Simulation summary

rhombohedral ordered Ta0.5Nb0.5 (R-3m)
functional: optB88-vdW
N(E) within ~0.4 eV of EF: 0.954 states/eV per atom
ΔE_mix vs. Fd-3m Nb and Fd-3m Ta: -15.30 meV/atom

orthorhombic In5Ga3P3As5 (Pmm2), neutral vacant As site (Va_As) (site 4 of 4), 32-atom cell, chemical potentials of the pure elements
functional: r2SCAN+rVV10
energy of formation: 2.87 eV

hexagonal cobalt carbodiimide (P63/mmc), neutral C-on-N antisite (C_N), 32-atom cell, chemical potentials of the pure elements
functional: r2SCAN+rVV10
remark: doubtful: it includes the strain energy of another functional's geometry
energy of formation: 1.12 eV

AgS2 (Pa-3), neutral Ag vacancy, 24-atom cell, S-rich
functional: MACE-MPA-0 (machine-learned potential)
energy of formation: 0.69 eV

AuAg15In4 (P4/mmm), neutral Ag vacancy (site 5 of 6), 40-atom cell
functional: r²SCAN
average nearest-neighbor outward relaxation at the defect site: -0.043 angstrom
maximum atomic displacement in the host lattice: 0.111 angstrom

trigonal Zr3NbAl2C2(11-20) slab (P3m1), 6.5 Å thick film
functional: HSE
computed Eg: 0.00 eV

monoclinic Hf5FeSb2 (C2/c)
functional: HSE
N(E) within ~0.4 eV of EF: 0.631 states/eV per atom

Y2RhAl4Ge2 (I4/mmm), (100) surface, 4.2 Å film
functional: GGA-PBEsol
N(E) within ~0.2 eV of EF: 0.448 states/eV per atom